DFT results

GLLB-SC predicts that orthorhombic ZnGeN₂ has an orientationally averaged effective hole mass (harmonic average) of 0.460 m_e.

PBEsol predicts that monoclinic PdZnP₄ (space group Pc, no. 7) (uniaxial [001] strain of -2%) has an orientationally averaged effective hole mass (harmonic average) of 0.565 m_e, a strain energy of 2.965 meV per atom and a longitudinal stress in uniaxial tension (+) or compression (−) of -2.758 GPa.